Computed values

Compound & Space group & Method & Remark & Result & lab value \\
\hline
ScCrTa$_{2}$O$_{8}$ & Imm2 & HSE06 hybrid DFT & - & highest magnetic moment on any atom 2.48 μ_B; magnetization 0.00 T; ferromagnetic stabilization energy relative to the lowest competing magnetic order -1 meV per magnetic atom & - \\
Er$_{2}$MnN$_{3}$ & Immm & r2SCAN meta-GGA & 4f moments left out & highest magnetic moment on any atom 2.70 μ_B; magnetization 0.00 T; ferromagnetic stabilization energy relative to the lowest competing magnetic order -235 meV per magnetic atom & - \\
Sr$_{5}$Ge$_{3}$H & I4/mcm & r2SCAN meta-GGA & - & highest magnetic moment on any atom 0.10 μ_B; magnetization 0.04 T; Fermi-level spin polarization magnitude 62 %; ferromagnetic stabilization energy relative to the lowest competing magnetic order 7 meV per magnetic atom & - \\
Ta$_{3}$Co$_{2}$Au$_{2}$ & I4/mmm & r2SCAN meta-GGA & - & highest magnetic moment on any atom 1.65 μ_B; magnetization 0.00 T; Fermi-level spin polarization magnitude 0.00 %; ferromagnetic stabilization energy relative to the lowest competing magnetic order -7 meV per magnetic atom & - \\
Ni$_{6}$Ga$_{2}$O$_{9}$ & P$\bar{3}$1m & r²SCAN+U & - & highest magnetic moment on any atom 1.65 μ_B; magnetization 0.00 T; ferromagnetic stabilization energy relative to the lowest competing magnetic order -59.1 meV per magnetic atom & - \\
Ni$_{2}$O$_{3}$ (nickel(III) oxide) & R$\bar{3}$ & r²SCANh & - & highest magnetic moment on any atom 1.61 μ_B; magnetization 0.00 T; ferromagnetic stabilization energy relative to the lowest competing magnetic order -6 meV per magnetic atom & - \\
α-NiS & P63/mmc & r2SCAN meta-GGA & - & highest magnetic moment on any atom 1.21 μ_B; magnetization 0.00 T; ferromagnetic stabilization energy relative to the lowest competing magnetic order -271 meV per magnetic atom & ordered moment = 1.7 μB (nickel arsenide structure, for Ni, low-temperature antiferromagnetic phase) \\
GdSc22CrTe12S24 & Pmm2 & r²SCAN+rVV10 & the magnetic order is undecided & highest magnetic moment on any atom 6.96 μ_B; magnetization 0.03 T; ferromagnetic stabilization energy relative to the lowest competing magnetic order -4 meV per magnetic atom & - \\
MgMn6Si6 & P6/mmm & r2SCAN meta-GGA & - & highest magnetic moment on any atom 2.26 μ_B; magnetization 0.00 T; Fermi-level spin polarization magnitude 0.00 %; ferromagnetic stabilization energy relative to the lowest competing magnetic order -9 meV per magnetic atom & - \\
Ba$_{4}$PbSb$_{2}$ & I$\bar{4}$2d & r2SCAN meta-GGA & - & highest magnetic moment on any atom 0.68 μ_B; magnetization 0.00 T; Fermi-level spin polarization magnitude 0.00 %; ferromagnetic stabilization energy relative to the lowest competing magnetic order -17 meV per magnetic atom & - \\
KCa$_{6}$O$_{6}$(O$_{2}$) & P2$_{1}$/c & r2SCAN meta-GGA & the magnetic order is undecided & highest magnetic moment on any atom 0.32 μ_B; magnetization 0.05 T; Fermi-level spin polarization magnitude 70 %; ferromagnetic stabilization energy relative to the lowest competing magnetic order 0.0 meV per magnetic atom & - \\
Gd$_{8}$CuGa$_{7}$O$_{24}$ & P2$_{1}$/c & r2SCAN meta-GGA & the magnetic order is undecided & highest magnetic moment on any atom 6.86 μ_B; magnetization 0.68 T; ferromagnetic stabilization energy relative to the lowest competing magnetic order -4 meV per magnetic atom & - \\
Ti$_{8}$Ru$_{13}$Ge$_{7}$ & Cm & r2SCAN meta-GGA & the magnetic order is undecided & highest magnetic moment on any atom 1.08 μ_B; magnetization 0.00 T; Fermi-level spin polarization magnitude 0.00 %; ferromagnetic stabilization energy relative to the lowest competing magnetic order -4 meV per magnetic atom & - \\
ScMnB$_{2}$ & Pnma & r2SCAN meta-GGA & - & highest magnetic moment on any atom 2.24 μ_B; magnetization 0.00 T; Fermi-level spin polarization magnitude 0.00 %; ferromagnetic stabilization energy relative to the lowest competing magnetic order -32 meV per magnetic atom & - \\
C15b LaMgNi$_{4}$ & - & r2SCAN meta-GGA & the magnetic order is undecided & highest magnetic moment on any atom 0.24 μ_B; magnetization 0.09 T; Fermi-level spin polarization magnitude 59 %; ferromagnetic stabilization energy relative to the lowest competing magnetic order 4 meV per magnetic atom & - \\
Na4Ag2MnCl8 & I4/mmm & r²SCAN+rVV10 & - & highest magnetic moment on any atom 4.46 μ_B; magnetization 0.00 T; ferromagnetic stabilization energy relative to the lowest competing magnetic order -1 meV per magnetic atom & - \\
Nd2ScSi2 & P4/mbm & r2SCAN meta-GGA & 4f moments left out & highest magnetic moment on any atom 0.15 μ_B; magnetization 0.04 T; Fermi-level spin polarization magnitude 12 %; ferromagnetic stabilization energy relative to the lowest competing magnetic order 5 meV per magnetic atom & - \\
GeMoO$_{4}$ & I4$_{1}$md & r2SCAN meta-GGA & - & highest magnetic moment on any atom 1.09 μ_B; magnetization 0.37 T; Fermi-level spin polarization magnitude 100 %; ferromagnetic stabilization energy relative to the lowest competing magnetic order 9 meV per magnetic atom & - \\
Pd$_{15}$Se$_{2}$ & P4mm & r2SCAN meta-GGA & the magnetic order is undecided & highest magnetic moment on any atom 0.45 μ_B; magnetization 0.15 T; Fermi-level spin polarization magnitude 41 %; ferromagnetic stabilization energy relative to the lowest competing magnetic order 0.0 meV per magnetic atom & - \\
Ni$_{3}$Pt$_{7}$B & Amm2 & r2SCAN meta-GGA & the magnetic order is undecided & highest magnetic moment on any atom 1.08 μ_B; magnetization 0.00 T; Fermi-level spin polarization magnitude 0.00 %; ferromagnetic stabilization energy relative to the lowest competing magnetic order -1 meV per magnetic atom & - \\
AgCo$_{3}$O$_{6}$ & Cmcm & r2SCAN meta-GGA & the magnetic order is undecided & highest magnetic moment on any atom 0.55 μ_B; magnetization 0.19 T; Fermi-level spin polarization magnitude 100 %; ferromagnetic stabilization energy relative to the lowest competing magnetic order 0.0 meV per magnetic atom & - \\
Ag3ZrO6 & R-3 & r2SCAN meta-GGA & the magnetic order is undecided & highest magnetic moment on any atom 0.07 μ_B; magnetization 0.05 T; Fermi-level spin polarization magnitude 21 %; ferromagnetic stabilization energy relative to the lowest competing magnetic order 0.0 meV per magnetic atom & - \\
LiCu$_{5}$Pt$_{6}$O$_{12}$ & P2/m & r2SCAN meta-GGA & - & highest magnetic moment on any atom 0.60 μ_B; magnetization 0.03 T; Fermi-level spin polarization magnitude 72 %; ferromagnetic stabilization energy relative to the lowest competing magnetic order -17 meV per magnetic atom & - \\
Hf$_{3}$RhB$_{5}$ & Cmcm & r2SCAN meta-GGA & the magnetic order is undecided & highest magnetic moment on any atom 0.30 μ_B; magnetization 0.05 T; Fermi-level spin polarization magnitude 1 %; ferromagnetic stabilization energy relative to the lowest competing magnetic order -0.1 meV per magnetic atom & - \\